Simulation summary

[PET-OMat-S (machine-learned potential)] MnMoP2 in #194: stiffness matrix element C44 = 170.5 GPa, Poisson's ratio ν_H in the Hill approximation = 0.235, longitudinal sound velocity v_l (polycrystalline) = 6.908 km s⁻¹, isotropic aggregate V_S = 4.066 km s⁻¹, elastic Debye temperature θ_D = 562.8 K